First-principles data

HSE06 gives a neutral missing Ga atom (v_Ga) (site 2 of 5) in As₅Ga₅InP in Pm (pure-element reservoirs, 24-atom supercell) (remark: doubtful: it includes the strain energy of another functional's geometry) a formation energy of 4.17 eV. PET-OMat-S (machine-learned potential) gives a neutral missing Co atom (v_Co) (14-fold site) in Co₃Fe₂Pt in P4/mmm (pure-element reservoirs, 24-atom supercell) a formation energy of 1.65 eV.